First-principles data

We ran DFT-r2SCAN on the (001) surface of MgRh4Se8 (F-43m) (15.6 Å film) and found that its mean distance to the closest neighbouring atom is 2.457 Å, its vertical distance between the film's topmost and bottommost nuclei is 13.55 Å and its shortest interatomic contact is 2.332 Å.
When a (001)-oriented BaY₃Ru surface (Pmma) (13.3 Å film) is calculated with DFT-r2SCAN, the mean distance to the closest neighbouring atom is 2.945 Å, the vertical distance between the film's topmost and bottommost nuclei is 11.93 Å and the shortest interatomic contact is 2.659 Å.
We ran DFT-r2SCAN on a (112̄0)-oriented LaScNi₂Si₂ surface (P3̄m1) (6.2 Å film) and found that its mean distance to the closest neighbouring atom is 2.516 Å, its vertical distance between the film's topmost and bottommost nuclei is 4.306 Å and its shortest interatomic contact is 2.305 Å.
When a (311)-oriented L12 TiCo₃ surface (5.3 Å film) is calculated with DFT-r2SCAN (remark: doubtful), the mean distance to the closest neighbouring atom is 2.389 Å, the vertical distance between the film's topmost and bottommost nuclei is 4.302 Å and the shortest interatomic contact is 2.308 Å.
When a (100)-oriented Sc₂Ru₃In surface (Cmmm) (4.4 Å film) is calculated with DFT-r2SCAN, the mean distance to the closest neighbouring atom is 2.587 Å, the vertical distance between the film's topmost and bottommost nuclei is 3.003 Å and the shortest interatomic contact is 2.396 Å.
We ran DFT-r2SCAN on a (100)-oriented YRu₂GeSi surface (I4mm) (4.2 Å film) and found that its mean distance to the closest neighbouring atom is 2.438 Å, its vertical distance between the film's topmost and bottommost nuclei is 2.860 Å and its shortest interatomic contact is 2.317 Å.
We ran DFT-r2SCAN on the (100) surface of PbSnO₃ (lead metastannate) (C2/m) (12.5 Å film) and found that its mean distance to the closest neighbouring atom is 2.107 Å, its vertical distance between the film's topmost and bottommost nuclei is 10.84 Å and its shortest interatomic contact is 2.000 Å.
We ran DFT-r2SCAN on the (001) surface of Ca8Y (I4/mmm) (5.4 Å film) and found that its mean distance to the closest neighbouring atom is 3.697 Å, its vertical distance between the film's topmost and bottommost nuclei is 2.740 Å and its shortest interatomic contact is 3.621 Å.
When a (112̄0)-oriented MgCrF₆ surface (P312) (9.6 Å film) is calculated with DFT-r2SCAN, the mean distance to the closest neighbouring atom is 1.809 Å, the vertical distance between the film's topmost and bottommost nuclei is 9.928 Å and the shortest interatomic contact is 1.680 Å.
When a (100)-oriented CaPd₄Bi₂ surface (P4₂/mnm) (4.0 Å film) is calculated with DFT-r2SCAN, the mean distance to the closest neighbouring atom is 2.754 Å, the vertical distance between the film's topmost and bottommost nuclei is 3.585 Å and the shortest interatomic contact is 2.615 Å.
We ran DFT-HSE06 on a (110)-oriented Cs₂GeBr₆ surface (Fm3̄m) (15.1 Å film) and found that its mean distance to the closest neighbouring atom is 2.773 Å, its vertical distance between the film's topmost and bottommost nuclei is 15.02 Å and its shortest interatomic contact is 2.452 Å.
When the (11-20) surface of MgLu2TiO6 (R-3) (5.4 Å film) is calculated with DFT-HSE06, the mean distance to the closest neighbouring atom is 1.968 Å, the vertical distance between the film's topmost and bottommost nuclei is 4.701 Å and the shortest interatomic contact is 1.799 Å.
We ran DFT-r2SCAN on the (100) surface of Rb₂CrCl₄ (dirubidium chromium tetrachloride) (I4/mmm) (5.0 Å film) and found that its mean distance to the closest neighbouring atom is 2.681 Å, its vertical distance between the film's topmost and bottommost nuclei is 3.595 Å and its shortest interatomic contact is 2.379 Å.
When a (110)-oriented Ba₃Pd₂Ge₄ surface (C2/m) (4.0 Å film) is calculated with DFT-r2SCAN, the mean distance to the closest neighbouring atom is 2.627 Å, the vertical distance between the film's topmost and bottommost nuclei is 2.811 Å and the shortest interatomic contact is 2.300 Å.
We ran DFT-HSE06 on a (100)-oriented Ga₂AlNP₂ surface (I4̄m2) (5.5 Å film) and found that its mean distance to the closest neighbouring atom is 2.134 Å, its vertical distance between the film's topmost and bottommost nuclei is 4.308 Å and its shortest interatomic contact is 1.944 Å.
We ran DFT-r2SCAN on a (112̄0)-oriented wurtzite aluminum monophosphide surface (P6₃mc) (3.9 Å film) and found that its mean distance to the closest neighbouring atom is 2.286 Å, its vertical distance between the film's topmost and bottommost nuclei is 2.223 Å and its shortest interatomic contact is 2.286 Å.
We ran DFT-r2SCAN on a (001)-oriented ScW surface (P4/nmm) (7.5 Å film) and found that its mean distance to the closest neighbouring atom is 2.775 Å, its vertical distance between the film's topmost and bottommost nuclei is 4.863 Å and its shortest interatomic contact is 2.685 Å.
We ran DFT-r2SCAN on a (100)-oriented TiAuAl surface (I4mm) (8.8 Å film) and found that its mean distance to the closest neighbouring atom is 2.655 Å, its vertical distance between the film's topmost and bottommost nuclei is 7.220 Å and its shortest interatomic contact is 2.624 Å.
We ran DFT-r2SCAN on a (110)-oriented RuCuAl₂ surface (Fm3̄m) (8.4 Å film) and found that its mean distance to the closest neighbouring atom is 2.520 Å, its vertical distance between the film's topmost and bottommost nuclei is 6.458 Å and its shortest interatomic contact is 2.478 Å.
We ran DFT-r2SCAN on the (110) surface of MoRhPt (I4mm) (3.9 Å film) and found that its mean distance to the closest neighbouring atom is 2.544 Å, its vertical distance between the film's topmost and bottommost nuclei is 1.897 Å and its shortest interatomic contact is 2.510 Å.
When a (101)-oriented U₂O₂Te surface (I4/mmm) (11.1 Å film) is calculated with DFT-PBEsol, the mean distance to the closest neighbouring atom is 2.414 Å, the vertical distance between the film's topmost and bottommost nuclei is 9.510 Å and the shortest interatomic contact is 2.138 Å.
We ran DFT-r2SCAN on the (010) surface of Mg3Ga2Al (Ibam) (21.3 Å film) and found that its mean distance to the closest neighbouring atom is 2.736 Å, its vertical distance between the film's topmost and bottommost nuclei is 18.76 Å and its shortest interatomic contact is 2.679 Å.
When a sheet of TiSn2S6 (R-3) (2 layers) is calculated with HSE06+D3 (remark: doubtful: the cells may differ in a second way, such as a distortion that only some of them made, so their differences needn't come from the stated change), the mean distance to the closest neighbouring atom is 2.460 Å.
When the (001) surface of Sr5Ca2 (C2/c) (10.6 Å film) is calculated with DFT-r2SCAN, the mean distance to the closest neighbouring atom is 4.054 Å, the vertical distance between the film's topmost and bottommost nuclei is 9.942 Å and the shortest interatomic contact is 3.990 Å.
When a (001)-oriented La₂GaN₃ surface (C2/c) (11.9 Å film) is calculated with DFT-HSE06, the mean distance to the closest neighbouring atom is 2.092 Å, the vertical distance between the film's topmost and bottommost nuclei is 10.87 Å and the shortest interatomic contact is 1.900 Å.
When a (101)-oriented RhNi₄Al₅ surface (P4/mmm) (8.5 Å film) is calculated with DFT-r2SCAN, the mean distance to the closest neighbouring atom is 2.426 Å, the vertical distance between the film's topmost and bottommost nuclei is 7.918 Å and the shortest interatomic contact is 2.348 Å.
When a (100) slab of TiCoPtGa (about 10 Å thick, with Pb for the outermost Ga) is calculated with DFT-PBEsol, the mean distance to the closest neighbouring atom is 2.547 Å, the vertical distance between the top and bottom atoms is 9.161 Å and the minimum distance d_min from a substitution site to any atom in the rest of the slab is 2.758 Å.
We ran DFT-r2SCAN on a (110)-oriented YRhGe surface (Pnma) (9.1 Å film) and found that its mean distance to the closest neighbouring atom is 2.595 Å, its vertical distance between the film's topmost and bottommost nuclei is 8.566 Å and its shortest interatomic contact is 2.374 Å.
When the (010) surface of Ti2HfMoC4 (C2/m) (6.2 Å film) is calculated with DFT-r2SCAN, the mean distance to the closest neighbouring atom is 2.054 Å, the vertical distance between the film's topmost and bottommost nuclei is 4.759 Å and the shortest interatomic contact is 2.000 Å.
When a (100)-oriented InPS₂Se₂ surface (C2) (11.8 Å film) is calculated with DFT-PBEsol, the mean distance to the closest neighbouring atom is 2.182 Å, the vertical distance between the film's topmost and bottommost nuclei is 11.42 Å and the shortest interatomic contact is 2.040 Å.
We ran DFT-r2SCAN on the (001) surface of Ti2TaW2Mo4 (C2/m) (13.4 Å film) and found that its mean distance to the closest neighbouring atom is 2.672 Å, its vertical distance between the film's topmost and bottommost nuclei is 11.17 Å and its shortest interatomic contact is 2.597 Å.
We ran DFT-r2SCAN on the (10-10) surface of Pd7Cu4Ga (P-3m1) (7.3 Å film) and found that its mean distance to the closest neighbouring atom is 2.525 Å, its vertical distance between the film's topmost and bottommost nuclei is 5.705 Å and its shortest interatomic contact is 2.476 Å.